Q: What does CHGNet 0.3.0+D3(BJ) (machine-learned potential) give for low-temperature chromium triiodide?
A: The V/N is 33 Å^3/atom.

Task: estimate the r²SCAN+SOC result for ZnSbTe$_{2}$Cl (space group C2/m, #12) (remark: doubtful: it includes the strain energy of another functional's geometry).
Answer: heat of formation -0.4 eV per atom

Q: What does r²SCAN give for the Sc$_{4}$Rh$_{5}$In(110) surface (space group P4/mmm, #123) (t$_{film}$ = 9.1 Å)?
A: The vacuum work function is 4.1 eV.

Q: What does BLYP give for the (100) surface of beta-ZrSi (space group Cmcm) (11.2 Å film) (remark: doubtful: it includes the strain energy of another functional's geometry)?
A: The γ$_{surf}$ is 1.8 J/m^2.

Task: estimate the HSE result for the BaIrGe(100) surface (space group P4/nmm, #129) (t$_{film}$ = 10.5 Å).
Answer: calculated band gap 0.0 eV

Q: What does SevenNet-0 (machine-learned potential) give for the chromium(II) bromide(001) surface (space group P4$_{2}$/mnm, #136) (t$_{film}$ = 7.5 Å)?
A: The γ$_{surf}$ is 0.4 J/m^2.

Task: estimate the LDA result for In$_{2}$Ga$_{4}$PSb$_{5}$ (space group P3m1, #156) (remark: doubtful: it includes the strain energy of another functional's geometry).
Answer: heat of formation -0.1 eV per atom

Q: What does WC give for ordered Cd$_{0.75}$Hg$_{0.25}$Te (space group P-4m2, #115)?
A: The calculated width of the largest electronic gap close to E$_{F}$ is 0.208 eV and the calculated HOMO-LUMO energy gap ΔE$_{HL}$ is 0.208 eV.
Experimentally, Cd0.75Hg0.25Te (alloy, F-43m) has an optical gap of 1.03 eV (film, electrodeposited, annealed at 300 C, optical absorption).

Task: estimate the r²SCAN result for SiN$_{2}$ (space group Pa-3, #205).
Answer: calculated lowest direct band-gap energy E$_{dir}$ 6.353 eV

Q: What does r²SCAN+D3(BJ) give for Sc4Al3N7 (space group R3m)?
A: The mean high-frequency relative permittivity is 7.746 and the direction-averaged n(0) is 2.783.

Q: What does r²SCAN give for a cadmium-for-zinc substitution (next to 2 Ge and 1 Zn) in La$_{2}$Zn$_{3}$Ge (space group Pmm2, #25) (substituted fraction x = 1/12)?
A: The substitutional energy is 0.3 eV.

Task: estimate the LDA result for a phosphorus-for-sulfur substitution (next to 3 Al and 1 Zn) in ZnAl$_{5}$S$_{8}$ (space group F-43m, #216) (substituted fraction x = 1/32) (remark: doubtful: it includes the strain energy of another functional's geometry).
Answer: substitutional energy 0.8 eV

Task: estimate the HSE result for Cl substituting for O (site 1 of 3) in Ca2Co3O8 (space group C2/m) (1 in 16) (remark: doubtful: the cells may be in different spin or electronic states, so their differences needn't come from the stated change).
Answer: substitutional energy 0.7 eV

Q: What does r²SCAN+D3(BJ) give for a sulfur-for-tellurium substitution (site 2 of 3) in VPt$_{3}$Se$_{5}$Te$_{3}$ (space group P3m1, #156) (substituted fraction x = 1/9)?
A: The lattice parameter a is 3.783 Å, the c lattice constant is 21.39 Å, the ⟨d⟩ from the doped site to its 3 NNs is 2.400 Å and the volume change per atom is -0.781 %.

Q: What does MACE-MPA-0 (machine-learned potential) give for MnAg$_{7}$AuCu$_{2}$ (space group Cm, #8)?
A: The v$_{t}$ (polycrystal) is 1.642 km/s and the Debye characteristic temperature from elastic data is 215.3 K.

Task: estimate the r²SCAN result for a rhodium-for-ruthenium substitution in CsCl-type TiRu (substituted fraction x = 1/16).
Answer: lattice parameter a 3.067 Å, ⟨d⟩ from the doped site to its 8 NNs 2.675 Å and volume change per atom -0.022 %